Simulation summary

SrCaPb (100) [Pnma, #62] by DFT (r2SCAN) → ionisation energy 2.41 eV